* one Nb atom on a free-standing 1H-WSe<sub>2</sub> sheet missing one complete WSe_6 trigonal prism: RPBE on r2SCAN+rVV10 geometries (remark: not checked against measurements; the top is a crossing of two electronic states; the empty opening is metastable; leaving the opening costs more) energy barrier for passing through the monolayer from the landing site 0.67 eV
* single silicon atom on a perfect, unsupported monolayer of hexagonal BN: RPBE-D3(0) on r2SCAN+rVV10 geometries (remark: r2SCAN+rVV10 missed the one such barrier measured; bonds of the sheet break open; the atom probably desorbs more easily than it passes; assumes that the spin changes freely; partly strain, at r2SCAN+rVV10's lattice constant) energy barrier for passing through the sheet from the landing site 4.94 eV
* one Y atom on substrate-free graphene with a V<sub>6</sub> hole (one C6 ring removed) and one F attached to each of its 6 rim atoms: RPBE on r2SCAN+rVV10 geometries (remark: not checked against measurements; a trap on the path costs more to leave; leaving the opening costs more) energy barrier for passing through the monolayer from the landing site 0.22 eV
* one F atom on freestanding h-BN monolayer with a V_B defect having its 3 rim sites occupied by substitutional O: rev-vdW-DF2 on r2SCAN+rVV10 geometries (remark: r2SCAN+rVV10 missed the one such barrier measured; bonds of the sheet break open; partly strain, at r2SCAN+rVV10's lattice constant) energy barrier for passing through the sheet from the landing site 1.91 eV, transition-state energy E<sub>TS</sub> for penetration (isolated-atom reference) -0.24 eV, through-sheet TS energy relative to ½ F<sub>2</sub> 0.93 eV, ΔE<sub>TS</sub> (permeation, pristine-sheet adatom reference) 1.84 eV
* Sr single atom on defective free-standing 1H-MoSe<sub>2</sub> monolayer with a four-atom vacancy (1 Mo + 3 neighbouring Se) cut from the upper side: r2SCAN+rVV10 (remark: not checked against measurements; leaving the opening costs more) permeation barrier through the sheet from the upper side, relative to the adsorption site where the atom lands 1.18 eV, through-layer migration barrier for an atom landing on the lower face, relative to its landing site 1.26 eV, through-plane migration barrier across the sheet from the deepest site 1.49 eV
* isolated Cl atom on free-standing pristine single-layer 1H-WSe<sub>2</sub>: HSE06-D3(BJ) on r2SCAN+rVV10 geometries (remark: r2SCAN+rVV10 missed the one such barrier measured; bonds of the sheet break open; new bonds form within the sheet; the atom probably desorbs more easily than it passes; partly strain, at r2SCAN+rVV10's lattice constant) energy barrier for passing through the sheet from the landing site 6.37 eV
* one H atom on free-standing monolayer 1H-WSe2 with two Se vacancies, one in each face and as close as they can be: rev-vdW-DF2 on r2SCAN+rVV10 geometries (remark: r2SCAN+rVV10 missed the one such barrier measured; only between two bound sites, not for getting free; partly strain, at r2SCAN+rVV10's lattice constant) energy barrier for passing through the sheet from the landing site 0.50 eV
* one H atom on free-standing monolayer h-BN with a six-atom hole (one ring) whose 6 rim atoms each carry one H: rev-vdW-DF2 on r2SCAN+rVV10 geometries (remark: r2SCAN+rVV10 missed the one such barrier measured; a lower path may be missing; changing places with one of the sheet's atoms may be far easier; changing places with one of the sheet's atoms is probably far easier; partly strain, at r2SCAN+rVV10's lattice constant) energy barrier for passing through the sheet from the landing site 0.70 eV, transition-state energy E<sub>TS</sub> for penetration (isolated-atom reference) 0.06 eV, through-sheet TS energy relative to ½ H<sub>2</sub> 2.48 eV, ΔE<sub>TS</sub> (permeation, pristine-sheet adatom reference) 0.13 eV